Task: estimate the r2SCAN+rVV10 result for a Nb-for-Ta substitution in hexagonal CoIrTa in P63/mmc, hexagonal (25% Nb-doped).
Answer: DOS near E_F (about ±0.4 eV) 0.652 states/eV per atom

Task: estimate the r²SCAN result for a neutral In-site vacancy in hexagonal In3Cu2Au3Pd in P-62m, hexagonal (27-atom simulation cell, with respect to the elemental phases).
Answer: defect formation energy 0.72 eV

In experiments on PbO2 (P42/mnm), the optical gap is 1.7 eV (β).
Task: estimate the HSE result for plattnerite (lead(IV) oxide).
Answer: computed bandgap 0.00 eV

Task: estimate the GGA-PBEsol result for a neutral B antisite on the Ir site in hexagonal Ir3HfB4 in P63/m, hexagonal (32-atom supercell).
Answer: DOS near E_F (about ±0.4 eV) 0.241 states/eV per atom

Task: estimate the vdW-DF-cx result for tetragonal Al5Ir in I4/mcm, tetragonal.
Answer: DOS near E_F (about ±0.4 eV) 0.314 states/eV per atom

Task: estimate the rVV10 result for a neutral native S interstitial in monoclinic Nb2NiS6 in C2/m, monoclinic (27-atom supercell).
Answer: DOS near E_F (about ±0.4 eV) 0.243 states/eV per atom

Q: What does r²SCAN give for Nb3V4Sn2 in P-3m1?
A: The unit-cell parameter a is 4.523 angstrom and the unit-cell parameter c is 8.342 angstrom.

Q: What does HISS give for a (110)-oriented surface of tetragonal Pt8Ru in I4/mmm, tetragonal (5.9 Å thick film)?
A: The computed bandgap is 0.00 eV.